Within PW91, the Nb$_{3}$TiO$_{8}$ (010) surface (No. 65) (3.5 Å thick film) (remark: doubtful: it includes the strain energy of another functional's geometry) is found to have an E$_{surf}$ of 1.1 J/m².